{"compound": "Cd5ZnS2Te4", "space_group": "Pm, monoclinic", "system": "neutral Zn_i defect, 24-atom host supercell", "method": "HSE06", "computed widest gap near the Fermi level [eV]": 0.724}
{"compound": "CaY2O4", "space_group": "Cmcm, orthorhombic", "method": "DD-r²SCANH", "computed widest gap near the Fermi level [eV]": 5.971, "computed gap between filled and empty levels [eV]": 5.971}
{"compound": "Y3MnAlPS6", "space_group": "P1, triclinic", "system": "intermediate defect pair", "method": "GW (G₀W₀@HSE06)", "remark": "not the ground state", "computed widest gap near the Fermi level [eV]": 1.066, "computed gap between filled and empty levels [eV]": 1.066}
{"compound": "SrBiO2Br", "space_group": "P21/m, monoclinic", "system": "Ti_Bi defect, 1/6 substitution", "method": "PBEsol+U", "computed widest gap near the Fermi level [eV]": 1.908, "computed gap between filled and empty levels [eV]": 1.908}
{"compound": "Mo2SSe2Te", "space_group": "P-6m2", "method": "CAM-B3LYP", "computed widest gap near the Fermi level [eV]": 2.481, "computed gap between filled and empty levels [eV]": 2.481}
{"compound": "IrPTe", "space_group": "Pca21", "system": "As substituting for P, 1 in 8", "method": "HSE06", "computed widest gap near the Fermi level [eV]": 1.373, "computed gap between filled and empty levels [eV]": 1.373}
{"compound": "Sr4BiBr5", "space_group": "C2/m", "system": "neutral H interstitial, 30-atom cell", "method": "HSE06", "computed widest gap near the Fermi level [eV]": 1.836, "computed gap between filled and empty levels [eV]": 0.000}
{"compound": "In2Ga2S3Se3", "space_group": "R3, rhombohedral", "method": "HSE06", "computed widest gap near the Fermi level [eV]": 0.417, "computed gap between filled and empty levels [eV]": 0.417}
{"compound": "Hf3PtS8", "space_group": "C2/m", "system": "Bi substituting for S (site 3 of 4), 1 in 24", "method": "PBEsol", "remark": "doubtful", "computed widest gap near the Fermi level [eV]": 0.384}
{"compound": "Ba6Ni5O15", "space_group": "R32, rhombohedral", "system": "neutral V_Ni defect (site 1 of 3), 26-atom host supercell", "method": "SOGGA", "computed widest gap near the Fermi level [eV]": 0.848, "computed gap between filled and empty levels [eV]": 0.000}
{"compound": "Ga7PAs5Sb", "space_group": "P1", "system": "Si substituting for Ga (site 3 of 7), 1 in 14", "method": "AM05", "computed widest gap near the Fermi level [eV]": 0.423, "computed gap between filled and empty levels [eV]": 0.000}
{"compound": "Ga7P4As2Sb", "space_group": "Cm, monoclinic", "system": "neutral V_Ga defect (site 2 of 7), 42-atom host supercell", "method": "HSE12", "remark": "doubtful: the moment doesn't fit the electron count, so bands are partly filled on this k-mesh", "computed widest gap near the Fermi level [eV]": 0.408, "computed gap between filled and empty levels [eV]": 0.000, "net spin moment of the cell [μB]": 2, "largest spin moment on one atom [μB]": 0.386}